DFT results

We ran ωB97X-D3(BJ) on the TaBr5···(CH3)2NNH2 reactant complex on the gas-phase protonolysis pathway to Ta(CH3N(CH3)NH)Br4 + HBr (spin multiplicity 1) and found that its r(H–Br) for the bond made in the reaction is 2.72 angstrom and its hydrogen-bromine bond order from Mayer analysis for the bond that the reaction forms is 0.00.